Calculations on CoTe [P63/mmc] with RPBE yield a ΔH_f of 0.02 eV per atom. Experiment gives CoTe (P63/mmc) a formation enthalpy of -37.6 kJ/mol (NiAs type, 298 K). Calculations on tetragonal perovskite PTO (+0.8% strain applied along the [110] axis) with GW (G0W0 from LDA) yield a calculated band-gap energy of 3.16 eV.